Formula  Symmetry  Case  Theory  Workfunction [eV]
BaSc₂Cu₃(001) slab  I4/mmm  -  DFT (r2SCAN)  2.5
CaPdH₂(101) slab  P4/mmm  -  r²SCAN+rVV10  3.1
TiVTc2  Fm-3m  (110) surface  r²SCAN+rVV10  4.7
YRhAs(210) slab  Pnma  -  DFT (r2SCAN)  3.8
LaSnTe3  P4/nmm  (111) surface  r²SCAN+rVV10  4.3
B2 RhAl(210) slab  -  -  DFT (r2SCAN)  4.3
rock salt ScAs(100) slab  Fm3̄m  -  DFT (PBE)  4.3
3R-CaSi2  R-3m  (11-20) surface  DFT (r2SCAN)  3.2